First-principles data

According to rigid-ion Morse (force field), orthorhombic ZnCa₂O₃ [Pnma] has a bulk modulus of 114 GPa.
According to mTASK, monoclinic BiCu₅ [C2/m] has a density of states within about 0.2 eV of the Fermi level of 0.257 states/eV per atom.
According to DFT (PBEsol), orthorhombic Ba₄SbCl₅ [Immm] has an elastic Debye temperature of 176.1 K.
According to HSEsol, tetragonal AgSr₂LiO₄ [P4/mmm] (+3% strain along [001], no Poisson relaxation) has a computed smallest direct gap of 2.519 eV, an energy relative to the unstrained cell of 6.418 meV/atom and a uniaxial stress, positive in tension of 5.017 GPa.
According to DFT (r2SCAN), tetragonal ordered Mg₀.₅Hg₀.₅Te [P4̄m2] has a volume of 34.6 Å³/atom.
According to hybrid DFT (HSE06), rhombohedral ordered In₀.₅Ga₀.₅P₀.₅Sb₀.₅ [R3m] (cell parameters taken from InGaAsSb) has a density of states within about 0.2 eV of the Fermi level of 0.065 states/eV per atom.
According to DFT (PBEsol), rhombohedral SnAg₂Cl₆ [R3̄] has a lowest optical phonon at the zone centre (negative if imaginary) of 12.47 cm⁻¹, a mean electronic relative permittivity of 3.559 and a long-wavelength refractive index (mean over directions) of 1.887.
According to r²SCAN+D3(BJ), cubic GaNaCs₂H₆ [Fm3̄m] (cell parameters taken from Cs₂NaInH₆) has a lowest optical phonon at the zone centre (negative if imaginary) of 71.49 cm⁻¹, a mean electronic relative permittivity of 3.651, a long-wavelength refractive index (mean over directions) of 1.911 and a birefringence (extraordinary less ordinary index) of 0.000.
According to MACE-MPA-0 (machine-learned potential), cubic CuAuMg₂ [Fm3̄m] has a shear modulus (Hill average) of 29.29 GPa, a Young's modulus (Hill average) of 77.36 GPa, an elastic constant C11 of 88.04 GPa, an elastic constant C12 of 63.77 GPa, an elastic constant C44 of 52.08 GPa and a Poisson's ratio (Hill average) of 0.321.
According to MACE-MPA-0 (machine-learned potential), NaMgIrH6 [F-43m] has a bulk modulus of 62 GPa.
At the DFT (LDA) level, rhombohedral BiIn₂Se [R3̄m] shows a volume of 26.4 Å³/atom.
According to DFT (PBEsol), monoclinic BaBiO3 [C2/m] has a density of states within about 0.2 eV of the Fermi level of 0.056 states/eV per atom.